Calculations on PdLiH3 [#221] with r2SCAN meta-GGA yield a calculated density of 4.59 g/cm3, an E_coh of 2.84 eV per atom and a DOS at the Fermi level of 0.11 per eV per atom. Calculations on YOsIrB2 [Fdd2] with DFT (PBE) yield a calculated density of 11.10 g/cm3, an energy relative to competing phases of -27 meV per atom, an E_coh of 7.12 eV per atom and a DOS at the Fermi level of 0.24 per eV per atom. Calculations on Cr3La3O8 [#47] with r2SCAN meta-GGA yield a calculated density of 6.75 g/cm3, an energy relative to competing phases of 91 meV per atom, an E_coh of 6.21 eV per atom and a DOS at the Fermi level of 0.05 per eV per atom. With r2SCAN+rVV10, we obtain for TlInS2 (thallium indium disulfide) [#227] a calculated density of 6.76 g/cm3, an energy relative to competing phases of 71 meV per atom and an E_coh of 3.43 eV per atom. With r2SCAN+D4, we obtain for SeIBr [#33] a calculated density of 4.29 g/cm3 and an energy relative to competing phases of 58 meV per atom. Calculations on FeMnO2 [#122] with r2SCAN+U yield a calculated density of 4.64 g/cm3 and an energy relative to competing phases of 58 meV per atom. With r2SCAN+rVV10, we obtain for BeTiAs [#129] a calculated density of 5.41 g/cm3, an energy relative to competing phases of 284 meV per atom, an E_coh of 4.40 eV per atom and a DOS at the Fermi level of 0.54 per eV per atom. Calculations on AuNa6Te2F [#225] with DFT (PBE) yield a calculated density of 3.94 g/cm3, an energy relative to competing phases of 144 meV per atom and an E_coh of 2.58 eV per atom.